Calculations on the gas-phase protolysis Ru(EtCp)(dmpd) + HCl → Ru(EtCp)Cl + Hdmpd (Hdmpd: 2,4-dimethyl-1,3-pentadiene, dmpd: 2,4-dimethylpentadienyl) with transition-state theory with Eckart tunneling on PBE0-D3(BJ)//ωB97X-D3(BJ) (remark: the same calculation in ωB97M-V missed its lab check on rates) yield a log10 of the rate constant in cm³ molecule⁻¹ s⁻¹ (100 °C, high-pressure limit) of -20.8, a log10 of the rate constant in cm³ molecule⁻¹ s⁻¹ (200 °C, high-pressure limit) of -19.1, a log10 of the rate constant in cm³ molecule⁻¹ s⁻¹ (300 °C, high-pressure limit) of -18.1 and a log10 of the rate constant in cm³ molecule⁻¹ s⁻¹ (400 °C, high-pressure limit) of -17.4. Calculations on a Zn atom (bonded to 5 O; 2.51 Å from the defect) at interstitial H (charge +1; as a hydroxyl; nearest metals Zn at 2.3 Å, Zn at 2.4 Å, Zn at 2.5 Å, Zn at 2.6 Å and Zn at 2.7 Å) in amorphous In-Zn oxide (In:Zn = 1:3) with LAK on r2SCAN geometries (remark: such values missed their lab check; a learned potential made the glass) yield a quadrupole coupling C_Q of ⁶⁷Zn of 16.5 MHz. Calculations on an Ga3≡N• dangling bond near the SiO2/polar GaN interfaces (1.0 Å into the GaN from interface 2, the N face, (000-1), of GaN against SiO2, total charge 0, reaction: N• + H2 → N-H + H) with HSE06 hybrid DFT (remark: one path at one site in one model; the products have a lower arrangement; not checked against measurements) yield an energy of the final state relative to the neutral dangling bond alone and H2 in the gas of 0.16 eV. Calculations on the gas-phase reaction LiF → Li + F with PBE0-D3(BJ) yield a Li-F distance to the leaving ligand in the reactant of 1.568 Å, a total Wiberg-Mayer bond order to the leaving ligand of 0.18, a relaxed force constant of the bond that breaks of 246 N/m, a Bader charge on the leaving ligand in the reactant of -0.92 e and an electronic dissociation energy to unrelaxed fragments of 547 kJ/mol.